Computed values

Mg2NbRh4In (space group P4/mmm) by r2SCAN => density 9.004 g/cm³, mean distance to the nearest neighbour 2.698 Å, lattice constant a 4.369 Å, lattice constant c 6.453 Å, mean distance from the Nb site to its 8 nearest neighbours 2.680 Å
BaVNiAs2 (space group I-4m2) by r2SCAN (remark: without LO-TO splitting) => top optical phonon 311 cm-1
2H-vanadium diselenide (space group P6_3/mmc, no. 194) by rVV10 => lowest optical phonon at the zone centre (negative if imaginary) 21.76 cm⁻¹
RbCu4P3 (space group R-3m, no. 166) by r2SCAN => density 5.023 g/cm³, mean distance to the nearest neighbour 2.413 Å, lattice constant a 3.841 Å, lattice constant c 33.57 Å, mean distance from the Rb site to its 6 nearest neighbours 3.378 Å